Simulation summary

MgZn3Se2Te2 (Cmm2) | HSE | cell volume per atom: 26.9 Å³/atom
ordered Hf2.5Zr0.5Cu5 (I4mm) | r²SCAN | cell volume per atom: 15.3 Å³/atom